Calculated properties

bare NiSi(010), in the setting Pnma, whose b is the shortest axis, surface Ni atom (bonded to 5 Si, and to Mg of the adsorbate; 0.1 Å below the adsorbate-free surface's top heavy atom) beside adsorbed MgCp2 (with a ligand detached from its metal), coverage 0.89 per nm²; r²SCAN ΔSCF on r²SCAN+rVV10 geometries (remark: its lab check passed, but had no case like this; the thin slab distorts; the surface is metastable, as it has a lower form; partly dissociated, with a bond stretched by over 18%; at best metastable, as a reacted form is lower); Ni 2p3/2 binding energy shift relative to the substrate peak -0.57 eV; Ni 2p3/2 XPS shift due to initial-state effects, measured from the substrate's own peak -0.59 eV; ΔBE_final(Ni 2p3/2) vs. substrate peak 0.02 eV
(101)-oriented α-cristobalite SiO2 with a single-silanol surface concentration of 4.9 × 10¹⁴ cm⁻², Ni atom (in H3N2Ni; bonded to 2 N, and to 2 O of the surface) of the adsorbed product of the step O-Ni(acac)* + N2H4 → O-Ni(NHNH2)* + Hacac (earlier: Ni(acac)2 binds at O-H and loses acac as Hacac), coverage 0.61 per nm²; HSE06 ΔSCF on r²SCAN+rVV10 geometries (remark: not checked against measurements; the product may have lower forms; less sure, as electrons probably drifted into a level that the hole pulls down; less sure for a transition metal in a compound); core-level Ni 2p3/2 binding-energy shift (relative to Ni bonded to 4 O in gaseous Ni(acac)2) 0.08 eV
bare Ni(111) slab, surface Ni atom (bonded to H and 9 Ni; level with the adsorbate-free surface's top heavy atom; one of 4 alike) beside the adsorbed product of the step H2 → H* + H* (H2 dissociates at a bond to H), coverage 1.20 per nm²; r²SCAN ΔSCF on r²SCAN+rVV10 geometries (remark: the product may have lower forms; about the mean of a spin-split line); Ni 2p3/2 binding energy shift relative to the substrate peak -0.22 eV; Ni 2p3/2 XPS shift due to initial-state effects, measured from the substrate's own peak -0.39 eV; ΔBE_final(Ni 2p3/2) vs. substrate peak 0.17 eV